Calculated properties

DFT (PBEsol) run on Ba2CuAgO3 (Cm) finished: low-frequency dielectric constant = 11.9